Simulation summary

formula & symmetry & case & theory & remark & surface energy [J/m²] \\
\hline
VW8 & I4/mmm & (100) surface, 4.7 Å film & DFT-HSE06 & doubtful: it includes the strain energy of another functional's geometry & 4.40 \\
barium calcium zinc germanide (BaCaZn2Ge2) & P-3m1 & (11-20) surface plane, 6.5 Å thick layer & PET-OMAD-S (machine-learned potential) & - & 0.89 \\
strontium scandium copper telluride (SrScCuTe3) & P21/m & (010) surface plane, 10.5 Å thick layer & PET-OMAD-S (machine-learned potential) & - & 0.59 \\
RbCuCl3 & I4/mmm & (100) surface, 6.8 Å film & HISS & doubtful: it includes the strain energy of another functional's geometry & 0.13 \\
(100) Y3GeC surface & Cmcm & 3.7 Å thick layer & DFT-r2SCAN & doubtful: the cells may differ in a second way, such as a distortion that only some of them made, so their differences needn't come from the stated change & 1.01 \\
FeZn2 intermetallic & I4/mmm & (110) surface plane, 9.1 Å thick layer & DFT (LDA) & doubtful: it includes the strain energy of another functional's geometry & 2.33 \\
Ti4In3 intermetallic & P63/m & (10-10) surface plane, 13.8 Å thick layer & r²SCAN+D3(BJ)-ATM & doubtful: it includes the strain energy of another functional's geometry & 2.03 \\
iron germanide (Fe2Ge) & I4/mmm & (110) surface plane, 10.8 Å thick layer & r²SCAN+rVV10 & doubtful: it includes the strain energy of another functional's geometry & 1.29 \\
(0001) corundum-type gallia surface & - & 9.0 Å thick layer & DFT (LDA) & - & 1.56 \\
Co2Al5 intermetallic & R-3m & (11-20) surface plane, 6.9 Å thick layer & MACE-MPA-0 (machine-learned potential) & - & 1.40 \\
NiCuAl intermetallic & Cmcm & (001) surface plane, 3.8 Å thick layer & DFT-r2SCAN & - & 2.04 \\
CaPtGa & P-6m2 & (11-20) surface, 8.6 Å film & MS-PBEl & doubtful: it includes the strain energy of another functional's geometry & 1.04 \\